gaseous Mo(EtCp)2H2 (name: bis(ethylcyclopentadienyl)dihydridomolybdenum) was studied in binary-encounter-Bethe (BEB) theory on Hartree-Fock orbitals with an ωB97M-V threshold (remark: not checked against measurements; Hartree-Fock's electronic state may differ from DFT's), where its Maxwellian EII rate coefficient at kT_e = 2 eV equals 2.3e-15 m³/s, its Maxwellian EII rate coefficient at kT_e = 3 eV equals 1.3e-14 m³/s, its Maxwellian EII rate coefficient at kT_e = 5 eV equals 6.4e-14 m³/s and its Maxwellian EII rate coefficient at kT_e = 10 eV equals 2.9e-13 m³/s.

Within binary-encounter-Bethe (BEB) theory on Hartree-Fock orbitals with an ωB97M-V threshold, gaseous [NbCl5]2 (name: niobium pentachloride dimer) (remark: not checked against measurements; Hartree-Fock's electronic state may differ from DFT's) is found to have a Maxwellian EII rate coefficient at kT_e = 2 eV of 4.6e-16 m³/s, a Maxwellian EII rate coefficient at kT_e = 3 eV of 5e-15 m³/s, a Maxwellian EII rate coefficient at kT_e = 5 eV of 4e-14 m³/s and a Maxwellian EII rate coefficient at kT_e = 10 eV of 2.3e-13 m³/s.

gaseous Hf(OMe) (name: methoxohafnium) was studied in binary-encounter-Bethe (BEB) theory on Hartree-Fock orbitals with an ωB97M-V threshold (remark: not checked against measurements; its ionization threshold is unsure; Hartree-Fock's electronic state may differ from DFT's), where its Maxwellian EII rate coefficient at kT_e = 2 eV equals 2.5e-15 m³/s, its Maxwellian EII rate coefficient at kT_e = 3 eV equals 1e-14 m³/s, its Maxwellian EII rate coefficient at kT_e = 5 eV equals 3.5e-14 m³/s and its Maxwellian EII rate coefficient at kT_e = 10 eV equals 1.1e-13 m³/s.

gaseous InF (name: indium monofluoride) was studied in binary-encounter-Bethe (BEB) theory on Hartree-Fock orbitals with an ωB97M-V threshold (remark: not checked against measurements), where its Maxwellian EII rate coefficient at kT_e = 2 eV equals 1.4e-16 m³/s, its Maxwellian EII rate coefficient at kT_e = 3 eV equals 1e-15 m³/s, its Maxwellian EII rate coefficient at kT_e = 5 eV equals 6.2e-15 m³/s and its Maxwellian EII rate coefficient at kT_e = 10 eV equals 3.1e-14 m³/s.

gaseous AlBr3(SMe2) (name: tribromo(dimethyl sulfide)aluminium) was studied in binary-encounter-Bethe (BEB) theory on Hartree-Fock orbitals with an ωB97M-V threshold (remark: not checked against measurements), where its Maxwellian EII rate coefficient at kT_e = 2 eV equals 6e-16 m³/s, its Maxwellian EII rate coefficient at kT_e = 3 eV equals 5.2e-15 m³/s, its Maxwellian EII rate coefficient at kT_e = 5 eV equals 3.4e-14 m³/s and its Maxwellian EII rate coefficient at kT_e = 10 eV equals 1.7e-13 m³/s.

Within binary-encounter-Bethe (BEB) theory on Hartree-Fock orbitals with an ωB97M-V threshold, gaseous ZnH(OtBu) (name: (tert-butoxo)hydridozinc) (remark: not checked against measurements) is found to have a Maxwellian EII rate coefficient at kT_e = 2 eV of 2.6e-16 m³/s, a Maxwellian EII rate coefficient at kT_e = 3 eV of 2.3e-15 m³/s, a Maxwellian EII rate coefficient at kT_e = 5 eV of 1.7e-14 m³/s and a Maxwellian EII rate coefficient at kT_e = 10 eV of 9.4e-14 m³/s.

Within binary-encounter-Bethe (BEB) theory on Hartree-Fock orbitals with an ωB97M-V threshold, gaseous Mn(OAc)2 (name: bis(acetato)manganese) (remark: not checked against measurements; Hartree-Fock's electronic state may differ from DFT's) is found to have a Maxwellian EII rate coefficient at kT_e = 2 eV of 1.6e-16 m³/s, a Maxwellian EII rate coefficient at kT_e = 3 eV of 1.6e-15 m³/s, a Maxwellian EII rate coefficient at kT_e = 5 eV of 1.3e-14 m³/s and a Maxwellian EII rate coefficient at kT_e = 10 eV of 8.5e-14 m³/s.

gaseous La(SiH3)3 (name: tris(silyl)lanthanum) was studied in binary-encounter-Bethe (BEB) theory on Hartree-Fock orbitals with an ωB97M-V threshold (remark: not checked against measurements; Hartree-Fock's electronic state may differ from DFT's), where its Maxwellian EII rate coefficient at kT_e = 2 eV equals 1.5e-15 m³/s, its Maxwellian EII rate coefficient at kT_e = 3 eV equals 9e-15 m³/s, its Maxwellian EII rate coefficient at kT_e = 5 eV equals 4.5e-14 m³/s and its Maxwellian EII rate coefficient at kT_e = 10 eV equals 1.9e-13 m³/s.

gaseous H2NCH2CH2NH2 (name: ethylenediamine) was studied in binary-encounter-Bethe (BEB) theory on Hartree-Fock orbitals with an ωB97M-V threshold (remark: not checked against measurements), where its Maxwellian EII rate coefficient at kT_e = 2 eV equals 2.6e-16 m³/s, its Maxwellian EII rate coefficient at kT_e = 3 eV equals 2e-15 m³/s, its Maxwellian EII rate coefficient at kT_e = 5 eV equals 1.3e-14 m³/s and its Maxwellian EII rate coefficient at kT_e = 10 eV equals 6.7e-14 m³/s.

Within binary-encounter-Bethe (BEB) theory on Hartree-Fock orbitals with an ωB97M-V threshold, gaseous TiCp2 (name: bis(cyclopentadienyl)titanium) (remark: not checked against measurements; Hartree-Fock's electronic state may differ from DFT's) is found to have a Maxwellian EII rate coefficient at kT_e = 2 eV of 3.4e-15 m³/s, a Maxwellian EII rate coefficient at kT_e = 3 eV of 1.5e-14 m³/s, a Maxwellian EII rate coefficient at kT_e = 5 eV of 6e-14 m³/s and a Maxwellian EII rate coefficient at kT_e = 10 eV of 2.3e-13 m³/s.

Within binary-encounter-Bethe (BEB) theory on Hartree-Fock orbitals with an ωB97M-V threshold, gaseous SiEt (name: ethylsilicon) (remark: not checked against measurements) is found to have a Maxwellian EII rate coefficient at kT_e = 2 eV of 1.1e-15 m³/s, a Maxwellian EII rate coefficient at kT_e = 3 eV of 5.2e-15 m³/s, a Maxwellian EII rate coefficient at kT_e = 5 eV of 2.2e-14 m³/s and a Maxwellian EII rate coefficient at kT_e = 10 eV of 8.8e-14 m³/s.

Within binary-encounter-Bethe (BEB) theory on Hartree-Fock orbitals with an ωB97M-V threshold, gaseous RhCl(CO)3 (name: tricarbonylchlororhodium) (remark: not checked against measurements; Hartree-Fock's electronic state may differ from DFT's) is found to have a Maxwellian EII rate coefficient at kT_e = 2 eV of 3.5e-16 m³/s, a Maxwellian EII rate coefficient at kT_e = 3 eV of 2.8e-15 m³/s, a Maxwellian EII rate coefficient at kT_e = 5 eV of 1.8e-14 m³/s and a Maxwellian EII rate coefficient at kT_e = 10 eV of 9.5e-14 m³/s.

gaseous LaFCl2 (name: dichlorofluorolanthanum) was studied in binary-encounter-Bethe (BEB) theory on Hartree-Fock orbitals with an ωB97M-V threshold (remark: not checked against measurements; Hartree-Fock's electronic state may differ from DFT's), where its Maxwellian EII rate coefficient at kT_e = 2 eV equals 2.1e-16 m³/s, its Maxwellian EII rate coefficient at kT_e = 3 eV equals 2.1e-15 m³/s, its Maxwellian EII rate coefficient at kT_e = 5 eV equals 1.5e-14 m³/s and its Maxwellian EII rate coefficient at kT_e = 10 eV equals 8e-14 m³/s.

Within binary-encounter-Bethe (BEB) theory on Hartree-Fock orbitals with an ωB97M-V threshold, gaseous Ir(OMe)2 (name: dimethoxoiridium) (remark: not checked against measurements; Hartree-Fock's electronic state may differ from DFT's; a ground state's spin is unsure) is found to have a Maxwellian EII rate coefficient at kT_e = 2 eV of 3.9e-16 m³/s, a Maxwellian EII rate coefficient at kT_e = 3 eV of 2.8e-15 m³/s, a Maxwellian EII rate coefficient at kT_e = 5 eV of 1.7e-14 m³/s and a Maxwellian EII rate coefficient at kT_e = 10 eV of 9.1e-14 m³/s.

Within binary-encounter-Bethe (BEB) theory on Hartree-Fock orbitals with an ωB97M-V threshold, gaseous InMe2(tBu) (name: (tert-butyl)dimethylindium) (remark: not checked against measurements) is found to have a Maxwellian EII rate coefficient at kT_e = 2 eV of 6.9e-16 m³/s, a Maxwellian EII rate coefficient at kT_e = 3 eV of 4.7e-15 m³/s, a Maxwellian EII rate coefficient at kT_e = 5 eV of 2.8e-14 m³/s and a Maxwellian EII rate coefficient at kT_e = 10 eV of 1.5e-13 m³/s.

Within binary-encounter-Bethe (BEB) theory on Hartree-Fock orbitals with an ωB97M-V threshold, gaseous GaMe2(NC4H8) (name: dimethyl(pyrrolidino)gallium) (remark: not checked against measurements) is found to have a Maxwellian EII rate coefficient at kT_e = 2 eV of 6.7e-16 m³/s, a Maxwellian EII rate coefficient at kT_e = 3 eV of 4.6e-15 m³/s, a Maxwellian EII rate coefficient at kT_e = 5 eV of 2.8e-14 m³/s and a Maxwellian EII rate coefficient at kT_e = 10 eV of 1.4e-13 m³/s.

gaseous InHMeCl (name: chlorohydrido(methyl)indium) was studied in binary-encounter-Bethe (BEB) theory on Hartree-Fock orbitals with an ωB97M-V threshold (remark: not checked against measurements), where its Maxwellian EII rate coefficient at kT_e = 2 eV equals 2.4e-16 m³/s, its Maxwellian EII rate coefficient at kT_e = 3 eV equals 2.1e-15 m³/s, its Maxwellian EII rate coefficient at kT_e = 5 eV equals 1.4e-14 m³/s and its Maxwellian EII rate coefficient at kT_e = 10 eV equals 7.4e-14 m³/s.

gaseous BH2(NH3) (name: amminedihydridoboron) was studied in binary-encounter-Bethe (BEB) theory on Hartree-Fock orbitals with an ωB97M-V threshold (remark: not checked against measurements), where its Maxwellian EII rate coefficient at kT_e = 2 eV equals 1.3e-15 m³/s, its Maxwellian EII rate coefficient at kT_e = 3 eV equals 5.1e-15 m³/s, its Maxwellian EII rate coefficient at kT_e = 5 eV equals 1.8e-14 m³/s and its Maxwellian EII rate coefficient at kT_e = 10 eV equals 6.3e-14 m³/s.

gaseous Ir(O2CH)2 (name: bis(formato)iridium) was studied in binary-encounter-Bethe (BEB) theory on Hartree-Fock orbitals with an ωB97M-V threshold (remark: not checked against measurements; Hartree-Fock's electronic state may differ from DFT's), where its Maxwellian EII rate coefficient at kT_e = 2 eV equals 2.3e-16 m³/s, its Maxwellian EII rate coefficient at kT_e = 3 eV equals 2e-15 m³/s, its Maxwellian EII rate coefficient at kT_e = 5 eV equals 1.4e-14 m³/s and its Maxwellian EII rate coefficient at kT_e = 10 eV equals 7.9e-14 m³/s.

gaseous SiCl(NHMe) (name: chloro(methylamido)silicon) was studied in binary-encounter-Bethe (BEB) theory on Hartree-Fock orbitals with an ωB97M-V threshold (remark: not checked against measurements), where its Maxwellian EII rate coefficient at kT_e = 2 eV equals 3.6e-16 m³/s, its Maxwellian EII rate coefficient at kT_e = 3 eV equals 2.7e-15 m³/s, its Maxwellian EII rate coefficient at kT_e = 5 eV equals 1.7e-14 m³/s and its Maxwellian EII rate coefficient at kT_e = 10 eV equals 8.3e-14 m³/s.

gaseous Ag(N2) (name: (dinitrogen)silver) was studied in binary-encounter-Bethe (BEB) theory on Hartree-Fock orbitals with an ωB97M-V threshold (remark: not checked against measurements; Hartree-Fock's electronic state may differ from DFT's), where its Maxwellian EII rate coefficient at kT_e = 2 eV equals 7.6e-16 m³/s, its Maxwellian EII rate coefficient at kT_e = 3 eV equals 3.5e-15 m³/s, its Maxwellian EII rate coefficient at kT_e = 5 eV equals 1.5e-14 m³/s and its Maxwellian EII rate coefficient at kT_e = 10 eV equals 6e-14 m³/s.

Within binary-encounter-Bethe (BEB) theory on Hartree-Fock orbitals with an ωB97M-V threshold, gaseous MoCp(allyl)(CO)2 (name: (allyl)dicarbonyl(cyclopentadienyl)molybdenum) (remark: not checked against measurements; Hartree-Fock's electronic state may differ from DFT's) is found to have a Maxwellian EII rate coefficient at kT_e = 2 eV of 1.4e-15 m³/s, a Maxwellian EII rate coefficient at kT_e = 3 eV of 8.1e-15 m³/s, a Maxwellian EII rate coefficient at kT_e = 5 eV of 4.2e-14 m³/s and a Maxwellian EII rate coefficient at kT_e = 10 eV of 2e-13 m³/s.

Within binary-encounter-Bethe (BEB) theory on Hartree-Fock orbitals with an ωB97M-V threshold, gaseous InH3(PMe3) (name: trihydrido(trimethylphosphine)indium) (remark: not checked against measurements) is found to have a Maxwellian EII rate coefficient at kT_e = 2 eV of 6.7e-16 m³/s, a Maxwellian EII rate coefficient at kT_e = 3 eV of 4.6e-15 m³/s, a Maxwellian EII rate coefficient at kT_e = 5 eV of 2.7e-14 m³/s and a Maxwellian EII rate coefficient at kT_e = 10 eV of 1.3e-13 m³/s.

gaseous NiCl2(AsH3) (name: (arsine)dichloronickel) was studied in binary-encounter-Bethe (BEB) theory on Hartree-Fock orbitals with an ωB97M-V threshold (remark: not checked against measurements; its ionization threshold is unsure; Hartree-Fock's electronic state may differ from DFT's), where its Maxwellian EII rate coefficient at kT_e = 2 eV equals 2.7e-16 m³/s, its Maxwellian EII rate coefficient at kT_e = 3 eV equals 2.5e-15 m³/s, its Maxwellian EII rate coefficient at kT_e = 5 eV equals 1.8e-14 m³/s and its Maxwellian EII rate coefficient at kT_e = 10 eV equals 9.5e-14 m³/s.